Computed values

With AM05, we obtain for NaLuRuH₆ (sodium lutetium ruthenium hydride) (space group F-43m, no. 216) (remark: without LO-TO splitting) a highest zone-center phonon frequency of 1860 cm-1.
Calculations on Ca₂NBr (space group R-3m, no. 166) with r²SCAN (remark: without LO-TO splitting) yield a highest zone-center phonon frequency of 417 cm-1.
Calculations on TiWVC3 (space group P3m1) with HSE12s (remark: without LO-TO splitting) yield a highest zone-center phonon frequency of 719 cm-1.
Calculations on RbCaSbI₆ (space group P312, no. 149) with GGA-PBEsol (remark: without LO-TO splitting) yield a highest zone-center phonon frequency of 189 cm-1.
Calculations on Ga4P2AsSb (space group P3m1) with r²SCAN (remark: without LO-TO splitting) yield a highest zone-center phonon frequency of 367 cm-1.
With r²SCAN, we obtain for Ca2LaTaO6 (space group R-3) (-0.8% biaxial strain in the (0001) plane) (remark: without LO-TO splitting) a highest zone-center phonon frequency of 773 cm-1.
With GGA-PBEsol, we obtain for Cd₃HgS₂Te₂ (space group P3m1, no. 156) (under uniaxial strain of +1% in the [0001] direction) (remark: without LO-TO splitting) a highest zone-center phonon frequency of 271 cm-1.
With HSE06, we obtain for Cd₂PbS₂Se (space group P1, no. 1) (at the lattice parameters of Cd₂HgS₂Se) (remark: without LO-TO splitting) a highest zone-center phonon frequency of 269 cm-1.
Calculations on ZnI₂ (zinc iodide) (space group P-3m1, no. 164) (at the lattice parameters of ZnAt₂) with HSE06+D3 (remark: without LO-TO splitting) yield a highest zone-center phonon frequency of 150 cm-1.
With GGA-PBEsol, we obtain for CuInSnSe4 (space group I-4) (remark: without LO-TO splitting) a highest zone-center phonon frequency of 221 cm-1.
Calculations on intermetallic Mn₂CoZn (space group P4mm, no. 99) with PET-OMat-S (machine-learned potential) (remark: without LO-TO splitting) yield a highest zone-center phonon frequency of 249 cm-1.
With MACE-MPA-0 (machine-learned potential), we obtain for L12 FePd₃ (space group Pm-3m, no. 221) (external pressure of 7.5 GPa) (remark: without LO-TO splitting) a highest zone-center phonon frequency of 227 cm-1.